DFT results

Calculations on a surface O atom (bonded to H, and to Si of the adsorbate; accepting an H bond from O, donating an H bond to O; 0.9 Å above the adsorbate-free surface's top heavy atom) beside reacted SiH2 (turned into H3OSi (with OH from the slab, on Si)) on (101) surface of α-cristobalite SiO2 with a single-silanol density of 4.9 nm⁻² (adsorbate coverage of 0.61 per nm²) with r²SCAN ΔSCF on r²SCAN+rVV10 geometries (remark: its lab check passed, but had no case like this; other products may be lower) yield a core-level O 1s binding energy (from the vacuum level of the adsorbate-free surface, calibrated to one measured line) of 538.17 eV, a core-level O 1s binding-energy shift (relative to the substrate's own line) of 0.20 eV, an initial-state part of the O 1s shift (relative to the substrate's own line) of 0.01 eV and a final-state (screening) part of the O 1s shift (relative to the substrate's own line) of 0.19 eV.